Q: What does HSE06 on r2SCAN geometries give for magnesium interstitial in amorphous Si$_2$N$_2$O (charge 0, mean over cells) (remark: not checked against measurements; a learned potential made the glass; a lower path may be missing; the guest binds to a flaw of the glass in some cells)?
A: The barrier to diffuse 10 Å from its lowest-energy site is 3.24 eV.